With GGA-PBE, we obtain for the (001) surface plane of WGeSi in C2/m (d_slab = 6.0 Å) a computed electronic band gap of 0.00 eV.

With GGA-PBEsol, we obtain for the (110) surface of Hf6C5 in C2/m (4.7 Å film) a computed electronic band gap of 0.00 eV.